Calculated properties

We ran HSE06-D3(BJ)//r2SCAN+rVV10 with a ωB97M-V cluster correction on the reaction N-Ta(NMe2)4* + NH3 + NH3 → N-Ta(NH2)(NMe2)3* + HNMe2 + NH3 (co-reactant's ligand exchange; following N-H* + Ta(NMe2)5 → N-Ta(NMe2)4* + HNMe2; the grafted Ta is bonded to one NH of the surface) on β-Si3N4(0001) with respective NH2 and NH surface densities of 6.0 and 6.0 nm⁻² (1.50 nm² supercell) (remark: not checked against measurements) and found that its co-adsorption energy of both molecules before reaction (negative if bound) is -0.43 eV, its reaction energy (from the separated reactants to the separated products) is -0.10 eV, its reaction energy (from the separated reactants to the adsorbed products, before desorption) is -0.76 eV and its desorption energy of both gaseous products is 0.66 eV.
We ran HSE06-D3(BJ)//r2SCAN+rVV10 with a ωB97M-V cluster correction on the reaction O-Zr(NEtMe)3* + H2O + H2O → O-Zr(NEtMe)2(OH)* + HNEtMe + H2O (co-reactant's ligand exchange; following O-H* + Zr(NEtMe)4 → O-Zr(NEtMe)3* + HNEtMe; the grafted Zr is bonded to one O and one OH of the surface) on (101)-oriented alpha-cristobalite SiO2 with a silanol number of 4.9 OH/nm2 (all single silanols) (1.63 nm² supercell) (remark: not checked against measurements) and found that its co-adsorption energy of both molecules before reaction (negative if bound) is -1.23 eV.
When the etch step (*Ge)2(*GeH)Ge(SH) + H2O(g) + H2O(g) → (*Ge)2Ge(OH)(SH) + *GeH2 + H2O(g) (H2O breaking the Ge-Ge dimer bond, with a second H2O as the proton's relay) on Ge(100)-(2×1) with mixed SH/H termination, one SH and one H on every dimer, all SH on a common side of the row (site Ge coordinated initially by S (2.26 Å) plus Ge (2.45, 2.46, 2.50 Å), 1.28 nm² surface cell) is calculated with ωB97M-V//r2SCAN+rVV10 (remark: not checked against measurements), the co-adsorption energy of both molecules before reaction (negative if bound) is -1.01 eV, the reaction energy (from the separated reactants to the separated products) is -0.15 eV, the reaction energy (from the separated reactants to the adsorbed products, before desorption) is -0.53 eV and the desorption energy of the gaseous product is 0.38 eV.
When the etch step (*Si)GeF3 + HF(g) + H2O(g) → *SiH + GeF4(g) + H2O(g) (HF breaking the last Ge-Si back bond, with H2O as the proton's relay; once the site has reacted with 2 HF) on H-terminated Si0.5Ge0.5(100)-(2×1) with one H per dimer atom (Ge center with bond distances of 1.73, 1.75 and 1.75 Å to F and 2.39 Å to Si before reaction, 2.39 Å bond cleaved, 1.22 nm² simulation cell) is calculated with HSE06-D3(BJ)//r2SCAN+rVV10 with a ωB97M-V cluster correction (remark: not checked against measurements; one random arrangement of the alloy), the co-adsorption energy of both molecules before reaction (negative if bound) is -0.88 eV.